Simulation summary

Q: What does HSE06 hybrid DFT give for Ag2PdSe2 in Immm?
A: The computed band gap is 0.0 eV.